{"compound": "BiCuF₈", "space_group": "P2₁/c", "method": "HSE06+D3", "volume [Å³ per atom]": 13.8}